DFT results

* Ni6BiSb (Cmmm): vdW-DF2 (remark: doubtful: it relaxed to a cell whose proportions differ from the given one's by over 8%) volume 15.1 Å³/atom